{"formula": "the reaction SiH3* → SiH2* + H* on Mo(111)", "xc": "rev-vdW-DF2", "d(Si–H) at the transition state for the bond being cleaved [Å]": 1.83, "transition-state imaginary-mode wavenumber with immobile slab atoms, sign dropped [cm⁻¹]": 596, "net Bader charge of the adsorbate at the transition state [e]": -0.77, "ΔZPE‡ (forward) [eV]": -0.06}
{"formula": "W", "sg": "Im-3m", "case": "isolated 0.67 nm thick (110) slab, d = 3 ML, current parallel to [1-1-1], T = 300 K", "xc": "RPBE on rescaled r2SCAN geometries", "remark": "not checked against measurements", "ballistic electrical conductance per unit transverse length [G₀/nm]": 12.1, "ballistic Landauer conductance per cross-sectional area G/A [×10¹⁵ S/m²]": 1.38, "Sharvin conductance per unit area relative to the bulk value": 1.60, "relative conductivity σ/σ_bulk (constant-τ approximation, same τ for both)": 1.20}
{"formula": "atomic Cl adsorbed on 4H-SiC(000-1), with one H on each top C atom", "case": "surface coverage 1.02 /nm²", "xc": "r2SCAN+rVV10", "remark": "the gap nearly closes, so it's sensitive to the cell and method", "nonlocal dispersion contribution to the adsorption energy [eV]": -0.10, "ΔE_ZPE on adsorption [eV]": 0.01, "highest harmonic wavenumber of the adsorbate [cm⁻¹]": 111}
{"formula": "SiHMe3 adsorbed on α-cristobalite SiO2(101) with 4.9 single silanols per nm²", "case": "molecular adsorption, coverage 0.61 nm⁻²", "xc": "r2SCAN+rVV10", "shortest non-bonded adsorbate H to surface H distance [Å]": 1.71, "largest change in silicon-hydrogen bond length on adsorption [Å]": 0.016}
{"formula": "TiN (100), bare", "case": "reaction toluidine → C7H8N* + H* (by C-H scission, with the H going to the surface's N; toluidine = p-toluidine), A = 1.16 nm² per cell", "xc": "rev-vdW-DF2//r2SCAN+rVV10", "remark": "r2SCAN+rVV10 missed its lab check on barriers", "Ea from the adsorbed state [eV]": 1.32, "transition-state energy referenced to the reactants at infinite separation [eV]": 0.01}
{"formula": "zincite (ZnO)", "case": "Ni replacing Zn, charge +1, spin 3/2, about C3v symmetry, nucleus: Ni with 4 O at 1.86 to 1.87 Å, part of the defect and with the most spin", "xc": "DD-PBE0 on HSE06 geometries", "remark": "transition-metal guests' couplings missed their lab check; much of the isotropic part may be the PAW potential's error; the orbital term is left out, and may be large", "isotropic component of the nickel-61 hyperfine tensor [MHz]": 72.9}
{"formula": "the reaction CH3CH(CH3)OH* → CH3C(CH3)OH* + H* on Ir(111)", "xc": "harmonic transition-state theory on optB88-vdW//rev-vdW-DF2", "remark": "the same calculation in rev-vdW-DF2 missed its lab check on barriers", "log10 of the forward rate coefficient in s⁻¹ at 200 °C": 5.9, "log10 of the forward rate coefficient in s⁻¹ at 300 °C": 7.3, "log10 of the forward rate coefficient in s⁻¹ at 400 °C": 8.3, "log10 of the backward rate constant in site⁻¹ s⁻¹ at 300 °C and unit coverages": 6.3, "log10 of the reactive sticking probability at 300 °C": -1.8}
{"formula": "Cu", "sg": "Fm-3m", "case": "atomic F adsorbate on the (111)-oriented surface, surface: vicinal (557) (no reconstruction), step: type A (close-packed, square microfacet), terrace width: 12.4 Å, coverage: 1 F per 7.6 Å of step, site: terrace-center hcp, coordination: 3 terrace Cu", "xc": "DFT-PBEsol", "height relative to the unrelaxed terrace [Å]": 1.45, "d_min(F-Cu) [Å]": 2.08}
{"formula": "near-interface O vacancy in GeO2/Ge(001)", "case": "a-GeO2 side, 4.9 Å from interface 2, site with 2 Ge nearest neighbors", "xc": "HISS", "remark": "one site in one model; one charge is only metastable; not converged with the cell's size; the same calculation in HSE06 missed its lab check", "defect level (+2/+1) above EV of germanium [eV]": -0.04}
{"formula": "the gas-phase dissociative electron attachment e⁻ + HSCH2CH2SH → CH2CH2SH + SH⁻", "case": "parent molecule: 1,2-ethanedithiol", "xc": "ωB97M-V//ωB97X-D3(BJ)", "remark": "not checked against measurements", "0 K thermochemical limit for the reaction [eV]": 0.88}
{"formula": "amorphous InGaZnO4 (a-InGaZnO4)", "case": "H atom (neighbours Zn at 1.63 Å (which has 3 O), Ga at 1.84 Å (5 O); nearest O at 2.55 and 2.57 Å) at an O vacancy holding two H (charge 0; as two H on metals; the missing O was bonded to 1 In, 1 Ga and 1 Zn; nearest metals Ga at 1.8 Å, Zn at 2.2 Å, In at 2.3 Å, Zn at 2.8 Å and Ga at 3.6 Å)", "xc": "DFT (r2SCAN)", "remark": "such values missed their lab check, which had only other elements; a learned potential made the glass; includes a lasting rearrangement of the glass", "C_Q(²H) [MHz]": 0.060, "asymmetry parameter η of the electric field gradient tensor": 0.42}
{"formula": "Si(001)-(2×1)-Cl surface with the in-plane lattice strained +3.0% from its unstrained value", "case": "reaction H2(g) + Cl* → H* + HCl(g) (exchange with a surface group; the two bonds swap partners) at a surface Si atom, A = 2.51 nm² per surface cell", "xc": "r2SCAN+rVV10", "remark": "not checked against measurements", "activation barrier from the adsorbed state [eV]": 1.87, "apparent barrier referenced to separated reactants [eV]": 1.84, "reverse activation energy from the adsorbed products [eV]": 1.19}
{"formula": "amorphous Ga2O3", "case": "H atom (neighbours Ga at 1.71 Å (which has 4 O), Ga at 1.82 Å (4 O); nearest O at 2.64 and 2.65 Å) at an O vacancy holding two H (charge +2; as one H on metal and a hydroxyl; the missing O was bonded to 3 Ga; nearest metals Ga at 1.8 Å, Ga at 1.9 Å, Ga at 2.4 Å, Ga at 3.1 Å and Ga at 3.5 Å)", "xc": "HSE06 on r2SCAN geometries", "remark": "such values missed their lab check, which had only other elements; a learned potential made the glass", "C_Q(²H) [MHz]": 0.063, "asymmetry parameter η of the electric field gradient tensor": 0.38}
{"formula": "vacuum-separated ZrO2 (011) slab containing 8 cation planes and constructed from the nonpolar orthorhombic structure (space group Pbcn)", "case": "Miller indices referred to a 5.0 × 5.6 × 5.2 Å cell, 3 H2O adsorbed per 38 Å² surface cell on each side", "xc": "r2SCAN+rVV10", "remark": "not checked against measurements; the Pbcn crystal isn't quite a minimum", "relative energy (references: bulk monoclinic P21/c and free H2O, 0 K) [meV per cation]": 100.5}
{"formula": "a-Si3N4 with an areal density of 4.3 per nm² for NH2 and 4.3 per nm² for NH", "case": "reaction N-H* + Ru(tmm)(CO)3 → N-Ru(CO)3(tmm·H)* (Ru(tmm)(CO)3 = tricarbonyl(trimethylenemethane)ruthenium) at a full inhibitor layer of benzenethiol (bound by PhSH + NH2* → C6H5S* + NH3; 3.4 per nm²), cell footprint 1.16 nm², gas pressure set to 10 Pa", "xc": "transition-state theory on optB88-vdW//r2SCAN+rVV10", "remark": "not checked against measurements; from a constrained structure, not a true saddle; its edge-sharing tetrahedra may be unusually reactive; one patch of a glass that a learned potential made; the final products' energy is unknown; the slab has a lower form; with estimated vibrations", "log10(r_net / s⁻¹) per site at 150 °C, competing reactions neglected": -39.9, "log10(r_net / s⁻¹) per site at 250 °C, competing reactions neglected": -32.4, "log10(r_net / s⁻¹) per site at 350 °C, competing reactions neglected": -27.3}
{"formula": "amorphous In-Ga-Zn oxide (In:Ga:Zn = 2:1:1)", "case": "O atom (of a hydroxyl; neighbours Ga at 2.12 Å (which has 6 O), In at 2.18 Å (6 O), In at 2.33 Å (6 O); H at 0.978 Å; 0.98 Å from the defect) at interstitial H (charge +1; as a hydroxyl; nearest metals In at 2.6 Å, In at 2.8 Å, Ga at 2.8 Å, In at 2.9 Å and Ga at 3.1 Å)", "xc": "DFT (r2SCAN)", "remark": "not checked against measurements; a learned potential made the glass; without the cell's charged background, about 0.2 eV higher per unit of positive charge; with the core hole its sign may differ", "O 1s XPS binding energy shift (initial-state approximation) referenced to the mean of all O sites in the defect-free film [eV]": 1.40, "O 1s binding energy shift in the initial-state approximation, relative to the same atom without the defect [eV]": 1.67}